formula	symmetry	method	result
rhombohedral Ag2 Ir1 Mg4	R-3m, #166	DFT (r2SCAN)	mean Bader atomic volume of magnesium 6.9 Å3; mean Bader atomic volume of iridium 32.7 Å3; mean Bader atomic volume of silver 35.3 Å3
YbCu2	Imma	DFT (r2SCAN)	mean Bader atomic volume of ytterbium 16.2 Å3; mean Bader atomic volume of copper 17.9 Å3
orthorhombic Ca1 Ga2 Pd1 Si1	Cmcm, #63	DFT (r2SCAN)	mean Bader atomic volume of calcium 13.8 Å3; mean Bader atomic volume of palladium 22.9 Å3; mean Bader atomic volume of gallium 17.1 Å3; mean Bader atomic volume of silicon 21.4 Å3
hexagonal Ag6 Al4 Ca1	P-6m2, #187	DFT (r2SCAN)	mean Bader atomic volume of calcium 15.1 Å3; mean Bader atomic volume of silver 23.3 Å3; mean Bader atomic volume of aluminum 12.4 Å3
monoclinic Ca2 Mg1 O6 Sb1	P21/c, #14	DFT (r2SCAN)	mean Bader atomic volume of calcium 11.6 Å3; mean Bader atomic volume of magnesium 4.6 Å3; mean Bader atomic volume of antimony 8.6 Å3; mean Bader atomic volume of oxygen 13.9 Å3
trigonal ordered Hf0.5Zr1.5C	P-3m1, #164	DFT (r2SCAN)	mean Bader atomic volume of hafnium 20.4 Å3; mean Bader atomic volume of zirconium 17.8 Å3; mean Bader atomic volume of carbon 14.6 Å3
orthorhombic Ag5 Ga4	Immm, #71	DFT (r2SCAN)	mean Bader atomic volume of silver 17.8 Å3; mean Bader atomic volume of gallium 16.1 Å3
BaNiGa4	Pmma	DFT (r2SCAN)	mean Bader atomic volume of barium 27.6 Å3; mean Bader atomic volume of nickel 15.1 Å3; mean Bader atomic volume of gallium 19.9 Å3
Sc2Ru5AlB2	P4/mbm	DFT (r2SCAN)	mean Bader atomic volume of scandium 9.7 Å3; mean Bader atomic volume of ruthenium 17.9 Å3; mean Bader atomic volume of aluminum 6.2 Å3; mean Bader atomic volume of boron 7.7 Å3
trigonal Ag2 Eu1 Te2	P-3m1, #164	r²SCAN+rVV10	mean Bader atomic volume of silver 22.9 Å3; mean Bader atomic volume of europium 21.5 Å3; mean Bader atomic volume of tellurium 36.5 Å3
rhombohedral Ac1 I6 In2 Rb1	R3, #146	r²SCAN+rVV10	mean Bader atomic volume of rubidium 29.8 Å3; mean Bader atomic volume of indium 33.2 Å3; mean Bader atomic volume of actinium 27.6 Å3; mean Bader atomic volume of iodine 56.1 Å3
Tl2Sc2SnS6	C2/m	r²SCAN+rVV10	mean Bader atomic volume of thallium 30.2 Å3; mean Bader atomic volume of scandium 10.1 Å3; mean Bader atomic volume of tin 14.4 Å3; mean Bader atomic volume of sulfur 28.7 Å3
YPt2Al	Pnma	DFT (r2SCAN)	mean Bader atomic volume of yttrium 14.4 Å3; mean Bader atomic volume of platinum 26.1 Å3; mean Bader atomic volume of aluminum 6.2 Å3
orthorhombic Al3 Ba2 Si1	Pmm2, #25	DFT (r2SCAN)	mean Bader atomic volume of barium 30.1 Å3; mean Bader atomic volume of aluminum 26.2 Å3; mean Bader atomic volume of silicon 40.0 Å3
hexagonal Li3P	P63/mmc	DFT (r2SCAN)	mean Bader atomic volume of lithium 3.7 Å3; mean Bader atomic volume of phosphorus 47.3 Å3
La3Pt4Sn4	Immm	DFT (r2SCAN)	mean Bader atomic volume of lanthanum 23.0 Å3; mean Bader atomic volume of platinum 26.9 Å3; mean Bader atomic volume of tin 23.7 Å3
trigonal Ag1 Al2 Br8 K1	P-3, #147	r²SCAN+rVV10	mean Bader atomic volume of potassium 25.6 Å3; mean Bader atomic volume of silver 19.9 Å3; mean Bader atomic volume of aluminum 5.3 Å3; mean Bader atomic volume of bromine 39.0 Å3
MgSc2Se3	Immm	DFT (r2SCAN)	mean Bader atomic volume of magnesium 5.9 Å3; mean Bader atomic volume of scandium 11.8 Å3; mean Bader atomic volume of selenium 31.0 Å3
orthorhombic Ga1 Nb1 Si1	Cmcm, #63	DFT (r2SCAN)	mean Bader atomic volume of niobium 14.6 Å3; mean Bader atomic volume of gallium 15.5 Å3; mean Bader atomic volume of silicon 16.0 Å3
tetragonal Ca3 Mn2 O6	I4/mmm, #139	r²SCAN+U	mean Bader atomic volume of calcium 11.8 Å3; mean Bader atomic volume of manganese 8.7 Å3; mean Bader atomic volume of oxygen 13.5 Å3
hexagonal Pt1 Sr1 Zn4	P-6m2, #187	DFT (r2SCAN)	mean Bader atomic volume of strontium 18.4 Å3; mean Bader atomic volume of platinum 24.3 Å3; mean Bader atomic volume of zinc 16.8 Å3
monoclinic Ir2 Mn1	Cm, #8	DFT (r2SCAN)	mean Bader atomic volume of manganese 10.0 Å3; mean Bader atomic volume of iridium 16.0 Å3
Sr2CeNpAs4	P2/m	r²SCAN+rVV10	mean Bader atomic volume of strontium 19.8 Å3; mean Bader atomic volume of cerium 20.7 Å3; mean Bader atomic volume of neptunium 21.8 Å3; mean Bader atomic volume of arsenic 35.6 Å3
monoclinic Al1 La2 O6 Sc1	P21/c, #14	DFT (r2SCAN)	mean Bader atomic volume of lanthanum 17.5 Å3; mean Bader atomic volume of scandium 7.8 Å3; mean Bader atomic volume of aluminum 3.2 Å3; mean Bader atomic volume of oxygen 12.5 Å3